Task: estimate the r2SCAN + T-matrix and Boltzmann transport result for Si-site Cd (Cd(Si)) in 3C-carborundum (1E20 defects/cc, defect charge -2, free-carrier scattering off) (remark: this method missed its lab check on dopants that give free carriers).
Answer: mode-averaged phonon scattering rate at 2 THz due solely to defect-induced mass disorder 0.75 ns⁻¹, mode-averaged phonon scattering rate at 3 THz due solely to defect-induced mass disorder 5.8 ns⁻¹, mode-averaged phonon scattering rate at 4 THz due solely to defect-induced mass disorder 40 ns⁻¹, mode-averaged phonon scattering rate at 6 THz due solely to defect-induced mass disorder 350 ns⁻¹, mode-averaged phonon scattering rate at 8 THz due solely to defect-induced mass disorder 85 ns⁻¹ and mode-averaged phonon scattering rate at 12 THz due solely to defect-induced mass disorder 58 ns⁻¹